DFT results

Formula	Space group	Method	Result
orthorhombic antiperovskite Ca3AsN	-	r2SCAN+rVV10	formation energy from the elements -1.33 eV atom⁻¹
zirconium tetrachloride(32-1)	P2/c, #13	r2SCAN+rVV10	γ_surf 0.17 J/m²